RPBE predicts that the (001) surface of WMo2B2 [Pmmn] (remark: on (001), next to B and Mo) has an activation barrier E_a for dissociating gaseous N2 on the surface, calculated with the RPBE functional of 1.09 eV, a ΔE‡(N2* dissociation, RPBE) of 1.84 eV, a DFT-RPBE transition state energy for dissociative chemisorption of N2 of 1.09 eV and a final-state energy E_FS for N2 dissociation (adjacent fragments, RPBE) of -0.43 eV. r²SCAN gives the Y-Mg-Cu compound YMgCu4 [F-43m] a shear elastic modulus of 49 GPa and a modulus of elasticity of 127 GPa. r²SCAN gives Mn2TiTe4 [Pnma] an E_form of -0.62 eV/atom. r2SCAN+rVV10 predicts that a (211) slab of radium tantalum oxide RaTaO3 [Pm-3m] has a workfunction of 2.67 eV. HSE06 gives Li4Zn27TeO32 [P-4] a calculated band-gap energy (incl. SOC) of 1.69 eV. r²SCAN predicts that KLi2Al3Si2O10 [C2] has a calculated E_g (direct) of 5.09 eV. r2SCAN+U predicts that MnFe2Sb2(PO4)5(SO4) [P1] has an E_form of -2.08 eV/atom. r²SCAN gives the nickel titanium antimonide Ni2TiSb [Fm-3m] a B_0 of 172 GPa. r²SCAN predicts that a (331) slab of Ir-Be-Al compound IrBe4Al [F-43m] (remark: may be polar) has a surface formation energy of 2.69 J m⁻². r²SCAN gives the copper tin tungsten sulfide Cu6SnWS8 [P-4m2] an average volume per atom of 18.7 Å3/atom. r²SCAN gives Ba2ScWO6 [Fm-3m] an average volume per atom of 13.7 Å3/atom. derived from HSE06, and from the study of self-trapping (r2SCAN+rVV10, with the carrier's self-interaction removed), with any spin-orbit correction gives cubic N2O4 a calculated separation of the self-trapped hole level from the CBM (any SOC correction included in the gap) of 2.61 eV.